| crystal | system | functional | remark | log K for binding at 25 °C |
|---|---|---|---|---|
| reaction [Cu(H$_{2}$O)$_{6}$]²⁺ + NO$_{3}$⁻ ⇌ [Cu(NO$_{3}$)(H$_{2}$O)$_{5}$]⁺ + H$_{2}$O in aqueous solution | ligand, in any protonation state: nitrate | PBE0-D3(BJ)/SMD//B3LYP-D4 with no outer waters | the same calculation in ωB97M-V/SMD missed its lab check; the method's mean absolute error on like measurements is 8.8 log units | 2.2 |